r2SCAN meta-GGA predicts that As substituting for Te (site 2 of 3) in HgZn2Te3 (Cc) (16.7% As) has a cell parameter a of 7.530 angstrom, a b of 13.10 angstrom, a c lattice constant of 7.554 angstrom, an average distance from the dopant site to its 4 nearest neighbors of 2.457 angstrom and a ΔV$_{atom}$/V$_{atom}$ of -4.360 %.

DFT (PBEsol) gives Au$_{6}$SrBa$_{2}$ (10$\bar{1}$0) (#191) (film thickness 14.3 Å) a density of states within about 0.2 eV of the Fermi energy of 0.272 states/eV per atom.

PBEsol+D3 gives AgAlO2 (I-42d) an elastic constant C$_{11}$ of 173.9 GPa, an elastic constant C$_{12}$ of 127.2 GPa, an elastic constant C$_{13}$ of 114.1 GPa, an elastic constant C$_{33}$ of 123.5 GPa and an elastic constant C$_{44}$ of -28.89 GPa.

DFT (PBEsol) gives Al$_{6}$Cu$_{3}$Mn (11$\bar{2}$0) (#156) (film thickness 4.1 Å) a near-E$_{F}$ spin polarization of -32.32 % and a highest spin moment of any atom of 3.221 μ_B.

r2SCAN meta-GGA predicts that a freestanding sheet of ordered PtSe$_{1.5}$Te$_{0.5}$ (#12) (2-layer stack) has a calculated bandgap energy of 0.31 eV.

HSE06 hybrid DFT gives Mg$_{5}$Ca$_{3}$C$_{16}$ (#69) a calculated bandgap energy of 3.26 eV.

SG4 gives a (010)-cut slab of Mo$_{4}$Nb (film thickness ~9 Å, {110}-oriented with respect to the parent cubic axes) a WF of 4.48 eV.

HSE12 gives a (110)-cut slab of In$_{2}$Cs$_{2}$As$_{2}$S (thickness t ≈ 12 Å (ordered-cell indices), Tl substitution at the outermost Cs sites) an E$_{vac}$ − E$_{CBM}$ of 3.09 eV.

HSE06 hybrid DFT predicts that ZnBeTe$_{2}$ (010) (#8) (film thickness 6.2 Å) has an E$_{vac}$ − E$_{CBM}$ of 3.69 eV.

r2SCAN meta-GGA predicts that the (100) surface of La3Ir (Pnma) (11.0 Å film) has a mean nearest-neighbour distance of 2.813 angstrom, a film thickness (nucleus to nucleus) of 10.10 angstrom and a shortest interatomic distance of 2.607 angstrom.

DFT (PBEsol) gives a neutral bismuth-site vacancy (VBi) (site 2 of 4) in Bi$_{8}$Ag$_{3}$Ca$_{4}$ (#115) (30-atom host supercell) an average outward displacement of the defect's nearest neighbors of -0.049 angstrom and a largest displacement of a host atom of 0.781 angstrom.

r2SCAN+SOC predicts that Al$_{3}$AuY$_{3}$Ge$_{2}$ (#189) (remark: doubtful: it includes the strain energy of another functional's geometry) has a formation energy of -0.82 eV/atom.